DFT results

DFT (PBEsol) predicts that Pt2InP (Pmn21) (-2% uniaxial strain along [001]) has a longest center-to-vertex distance in the P coordination polyhedron of 2.699 angstrom and an avg. transverse strain εT of 0.857 %. DFT (r2SCAN) predicts that orthorhombic As1 B4 P2 Sb1 (Pmm2) (+2% uniaxial strain along [001]) has a longest center-to-vertex distance in the P coordination polyhedron of 2.030 angstrom and an avg. transverse strain εT of -0.351 %. DFT (PBEsol) predicts that orthorhombic As1 In1 P1 Sb1 (Pmm2) (+1.5% biaxial strain in the (010) plane) has a longest center-to-vertex distance in the P coordination polyhedron of 3.122 angstrom and an εzz (z normal to the (010) plane) of -0.732 %. DFT (PBE) gives orthorhombic Cl1 Cu1 Mg1 P1 (Pmm2) (+1.5% uniaxial strain along [100]) a longest center-to-vertex distance in the P coordination polyhedron of 2.504 angstrom and an avg. transverse strain εT of -0.211 %. DFT (PBE) gives monoclinic As1 Nb4 P3 (Cm) (+1.6% biaxial strain in the (100) plane) a longest center-to-vertex distance in the P coordination polyhedron of 2.605 angstrom and an εzz (z normal to the (100) plane) of -1.418 %. DFT (PBE) predicts that β-Li3PO4 (Pmn21) has a longest center-to-vertex distance in the P coordination polyhedron of 1.562 angstrom. DFT (r2SCAN) gives monoclinic Al1 As1 In1 P1 (Pm) (+1.5% uniaxial strain along [010]) a longest center-to-vertex distance in the P coordination polyhedron of 2.576 angstrom and an avg. transverse strain εT of -0.395 %. DFT (PBE) gives In2PAs (Cm) (+2% uniaxial strain along [100]) a longest center-to-vertex distance in the P coordination polyhedron of 2.621 angstrom and an avg. transverse strain εT of -0.514 %. DFT (PBE) gives monoclinic Ga8 P7 Sb1 (Cm) (+3% uniaxial strain along [010]) a longest center-to-vertex distance in the P coordination polyhedron of 2.451 angstrom and an avg. transverse strain εT of -0.609 %. DFT (PBE) predicts that orthorhombic As3 Ga4 P1 (Amm2) (+2.4% uniaxial strain along [100]) has a longest center-to-vertex distance in the P coordination polyhedron of 2.456 angstrom and an avg. transverse strain εT of -0.516 %. DFT (PBE) gives monoclinic WP2 (tungsten diphosphide) (C2/m) (-1.5% biaxial strain in the (001) plane) a longest center-to-vertex distance in the P coordination polyhedron of 2.768 angstrom and an εzz (z normal to the (001) plane) of 1.002 %. DFT (PBEsol) gives orthorhombic As1 Nb1 P1 Ta1 (Imm2) (+3% biaxial strain in the (010) plane) a longest center-to-vertex distance in the P coordination polyhedron of 2.563 angstrom and an εzz (z normal to the (010) plane) of -2.709 %.